Calculated properties

compound & symmetry & functional & remark & magnetic moment [μ_B/atom] \\
\hline
La-Ir-Pb compound La$_{5}$IrPb$_{2}$ & No. 55 & r2SCAN+rVV10 & - & 0.00 \\
FeAl$_{7}$Si$_{8}$O$_{28}$ & No. 1 & r2SCAN & the magnetic order is undecided & 0.11 \\
lanthanum iridium silicide LaIr$_{2}$Si$_{2}$ & No. 139 & PBEsol & - & 0.00 \\
barium strontium oxide Ba$_{5}$SrO$_{6}$ & No. 12 & r2SCAN & - & 0.00 \\
silver thioaluminate & No. 156 & r2SCAN & - & 0.00 \\
wurtsalt ZnZrN$_{2}$ & - & r2SCAN+rVV10 & - & 0.00 \\
Hg$_{2}$CdTe$_{2}$S & No. 9 & r2SCAN+rVV10 & - & 0.00 \\
In$_{8}$SnSi$_{7}$O$_{28}$ & No. 8 & r2SCANh & - & 0.00 \\
Ca$_{2}$H$_{3}$Br & No. 164 & r2SCAN & - & 0.00 \\
lutetium molybdenum oxide Lu$_{2}$Mo$_{4}$O$_{15}$ & No. 2 & r2SCAN+U & - & 0.00 \\
gallium ruthenium oxide GaRuO$_{4}$ & No. 14 & r2SCAN & - & 0.00 \\
Ca$_{16}$RuSi$_{7}$O$_{32}$ & No. 8 & r2SCAN & - & 0.00 \\
Lu2Pt & Pnma & r2SCAN+rVV10 & - & 0.00 \\
TiCr3Ge2C2 & P3m1 & PBEsol & the magnetic order is undecided & 0.00 \\
strontianite (strontium carbonate) & No. 62 & r2SCAN+rVV10 & - & 0.00 \\
indium selenide In$_{3}$Se$_{4}$ & No. 166 & optB86b-vdW & - & 0.00 \\
Pb$_{4}$Sb$_{2}$Te$_{2}$S$_{5}$ & No. 166 & r2SCAN+rVV10 & - & 0.00 \\
Sr$_{8}$Mn$_{4}$SnGe$_{7}$O$_{4}$S$_{24}$ & No. 8 & r2SCAN & - & 0.00 \\
Sr-Pt-Cu compound Sr$_{3}$Pt$_{2}$Cu & No. 62 & r2SCAN & - & 0.00 \\
KZr12Te16 & P-1 & r2SCAN & - & 0.00 \\
barium mercury cadmium oxide BaHg$_{12}$Cd$_{11}$O$_{24}$ & No. 12 & r2SCAN & - & 0.00 \\
(NH$_{4}$)$_{2}$NaInF$_{6}$ & No. 225 & r2SCAN & - & 0.00 \\
Sc-Mg-Al compound Sc$_{3}$MgAl & No. 63 & r2SCAN+rVV10 & - & 0.00 \\
strontium lanthanum scandium oxide SrLa$_{8}$Sc$_{7}$O$_{24}$ & No. 2 & HSE06 & the magnetic order is undecided & 0.03 \\